Simulation summary

amorphous In-Ga oxide (In:Ga = 1:5), O atom (bonded to 3 Ga; 3.29 Å from the defect) at an O vacancy holding two H (charge +2; as one H on metal and a hydroxyl; the missing O was bonded to 3 Ga; nearest metals Ga at 1.9 Å, Ga at 1.9 Å, Ga at 3.1 Å, Ga at 3.8 Å and Ga at 3.9 Å)
functional: DFT-r2SCAN
remark: not checked against measurements; a learned potential made the glass; without the cell's charged background, about 0.2 eV higher per unit of positive charge; with the core hole its sign may differ
O 1s XPS binding energy shift (initial-state approximation) referenced to the mean of all O sites in the defect-free film: 0.53 eV
ΔEB(O 1s, initial state) with respect to the same site in the defect-free cell: 0.38 eV

amorphous In-Ga-Zn oxide (In:Ga:Zn = 2:1:3), O atom (bonded to 1 Ga and 2 Zn; 2.87 Å from the defect) at an O vacancy holding one H (charge +1; as H on metal; the missing O was bonded to 1 Ga and 2 Zn; nearest metals Ga at 1.8 Å, Zn at 1.9 Å, Zn at 2.1 Å, Zn at 2.9 Å and Ga at 3.3 Å)
functional: DFT-r2SCAN
remark: not checked against measurements; a learned potential made the glass; without the cell's charged background, about 0.2 eV higher per unit of positive charge; with the core hole its sign may differ
O 1s XPS binding energy shift (initial-state approximation) referenced to the mean of all O sites in the defect-free film: 0.18 eV
ΔEB(O 1s, initial state) with respect to the same site in the defect-free cell: 0.12 eV

a-GaZnO (Ga:Zn = 5:1), O atom (bonded to 3 Ga; 2.73 Å from the defect) at an O vacancy (charge 0; the missing O was bonded to 3 Ga; nearest metals Ga at 1.5 Å, Ga at 1.6 Å, Ga at 2.1 Å, Ga at 3.6 Å and Ga at 3.7 Å)
functional: DFT-r2SCAN
remark: not checked against measurements; a learned potential made the glass; with the core hole its sign may differ
O 1s XPS binding energy shift (initial-state approximation) referenced to the mean of all O sites in the defect-free film: -0.15 eV
ΔEB(O 1s, initial state) with respect to the same site in the defect-free cell: 0.07 eV

a-In–Ga–Zn–O with cation ratio In:Ga:Zn = 1:3:2, O atom (bonded to 1 In and 2 Zn; to 2 In and 2 Zn without the defect; 2.34 Å from the defect) at interstitial H (charge -1; as a hydroxyl; nearest metals Ga at 2.4 Å, Zn at 2.5 Å, In at 2.6 Å, Zn at 2.8 Å and Zn at 2.8 Å)
functional: DFT-r2SCAN
remark: not checked against measurements; a learned potential made the glass; metals trap two of the electrons, and in HSE06 such forms are almost never as stable as charge +1; without the cell's charged background, about 0.2 eV higher per unit of positive charge; with the core hole its sign may differ
O 1s XPS binding energy shift (initial-state approximation) referenced to the mean of all O sites in the defect-free film: -0.68 eV
ΔEB(O 1s, initial state) with respect to the same site in the defect-free cell: -0.26 eV